Computed values

crystal  space group  functional  bulk modulus [GPa]
TaNi2Al  No. 225  PBEsol  210